Within DFT (r2SCAN), TiN is found to have a modulus of rigidity of 202 GPa and an E of 495 GPa. In the lab, it shows a shear modulus of 192 GPa (cubic) and a Young's modulus of 450 GPa (298 K).
LiGa6As9 (F-43m) was studied in DFT (r2SCAN), where its modulus of rigidity equals 27 GPa and its E equals 71 GPa.